- MoVS3Se (Pmm2), Mo_V⁰ defect (next to 2 S and 4 Se), 24 atoms per supercell, pure elements as reference: vdW-DF2 (remark: doubtful: it includes the strain energy of another functional's geometry) formation enthalpy 0.2 eV
- ScTaAl4 (F-43m), Sc_Al⁰ defect, 24 atoms per supercell, pure elements as reference: OFR2 formation enthalpy 1.5 eV
- Ca2TiPt3Si4 (P-4m2), V_Pt⁰ defect (4-fold site), 30 atoms per supercell, pure elements as reference: SevenNet-0 (machine-learned potential) formation enthalpy 3.3 eV
- Ba2Pt6BSb (R-3m), V_Ba⁰ defect, 30 atoms per supercell, pure elements as reference: PBEsol (remark: doubtful: it relaxed to a cell whose proportions differ from the given one's by over 8%) formation enthalpy 3.8 eV
- Cr3Se4 (P-1), Se_Cr⁰ defect (site 2 of 2), 28-atom simulation cell, Cr-rich chemical potentials: HSE06 (remark: doubtful: it includes the strain energy of another functional's geometry) formation enthalpy 6.0 eV
- AuInSb (F-43m), V_Sb⁰ defect, 48 atoms per supercell, pure elements as reference: r²SCAN+D3(BJ)-ATM+SOC (remark: doubtful) formation enthalpy -0.5 eV
- hexagonal LaBr3 (P63/m), O_i⁰ defect, 24-atom simulation cell, Br-rich chemical potentials: r²SCAN formation enthalpy 0.3 eV
- ordered Si0.5Ge0.1Sn0.4 (Imm2), V_Sn⁰ defect (site 3 of 4), 30 atoms per supercell, pure elements as reference: PBEsol formation enthalpy 2.9 eV